gas-phase dissociative electron attachment e⁻ + GaCl2(NMe2) → GaCl2 + NMe2⁻
functional: ωB97M-V//ωB97X-D3(BJ)
remark: not checked against measurements
thermochemical threshold at 0 K: 2.66 eV

gas-phase dissociative electron attachment e⁻ + HfCpCl2 → HfCpCl + Cl⁻
functional: PBE0-D3(BJ)//ωB97X-D3(BJ)
remark: not checked against measurements; a ground state's spin is unsure
thermochemical threshold at 0 K: 1.72 eV

the gas-phase dissociative ionization e⁻ + CF3CH=CHCF3 → CF3CHCHCF2 + F⁺ + 2 e⁻, parent molecule: (E)-1,1,1,4,4,4-hexafluoro-2-butene
functional: ωB97M-V//ωB97X-D3(BJ)
thermochemical threshold at 0 K: 22.22 eV

gas-phase dissociative ionization e⁻ + WF6(NHMe2) → WF6⁺ + HNMe2 + 2 e⁻
functional: r²SCAN-D4//ωB97X-D3(BJ)
remark: not checked against measurements
thermochemical threshold at 0 K: 14.42 eV

dissociative attachment process e + HfF₂(OH) → F⁻ + HfF(OH) in the gas phase
functional: B2GP-PLYP-D3(BJ)//ωB97X-D3(BJ)
remark: not checked against measurements
thermochemical threshold at 0 K: 3.30 eV

dissociative attachment process e + BBrI₂ → I⁻ + BBrI in the gas phase
functional: B2GP-PLYP-D3(BJ)//ωB97X-D3(BJ)
remark: not checked against measurements
thermochemical threshold at 0 K: 0.44 eV

dissociative attachment process e + IrF₃Cl → F⁻ + IrF₂Cl in the gas phase
functional: PBE0-D3(BJ)//ωB97X-D3(BJ)
remark: not checked against measurements
thermochemical threshold at 0 K: 0.26 eV

gas-phase ion-pair formation e⁻ + VCl3(SMe) → VCl2(SMe)⁺ (rearranged) + Cl⁻ + e⁻
functional: PBE0-D3(BJ)//ωB97X-D3(BJ)
remark: not checked against measurements
thermochemical threshold at 0 K: 8.30 eV

gas-phase ion-pair formation e⁻ + SeCl(OMe) → SeCl⁻ + OCH3⁺ (rearranged) + e⁻
functional: r²SCAN-D4//ωB97X-D3(BJ)
remark: not checked against measurements
thermochemical threshold at 0 K: 7.28 eV

reaction Mg(CF₃)Cl(g) + e⁻ → Mg(CF₃)⁺(g) + Cl(g) + 2e⁻
functional: B2GP-PLYP-D3(BJ)//ωB97X-D3(BJ)
remark: not checked against measurements
thermochemical threshold at 0 K: 12.22 eV

the gas-phase dissociative ionization e⁻ + ZnFI → ZnI⁺ + F + 2 e⁻
functional: ωB97M-V//ωB97X-D3(BJ)
remark: not checked against measurements
thermochemical threshold at 0 K: 13.38 eV

the gas-phase ion-pair formation e⁻ + HfI(NMe2) → Hf(NMe2)⁺ + I⁻ + e⁻
functional: CCSD(T)//ωB97X-D3(BJ)
remark: not checked against measurements; spin-contaminated
thermochemical threshold at 0 K: 6.67 eV